First-principles data

* rock-salt SnTe (Fm-3m), +1% uniaxial strain along [111]: DFT (PBEsol) optical reflectivity at a wavelength of 589 nm 72.82 %, real refractive index (589 nm) 3.191, absorption index k at 589 nm 5.421, real refractive index (193 nm) 1.476, absorption index k at 193 nm 2.111 [observed: unstrained SnTe (rock salt, Fm-3m): refractive index = 6.5 (300 K)]
* MoPd4 (R-3m): EAM (force field) C44 30.44 GPa, isotropic Poisson ratio (VRH) 0.392, longitudinal sound velocity vl (polycrystalline) 4.196 km s⁻¹, speed of sound (shear waves, polycrystal) 1.770 km s⁻¹, elastic Debye temperature θD 240.1 K
* C22H19NOSe (P1), P = 1 GPa: HSE06+D3(BJ) (remark: without LO-TO splitting) maximum zone-center phonon frequency (no LO-TO splitting) 3245 cm-1
* TaV2Rh3Ni6 (C2/m), under biaxial strain of +4.5% in the (100) plane: hybrid DFT (HSE06) atomic volume 12.8 Å³/atom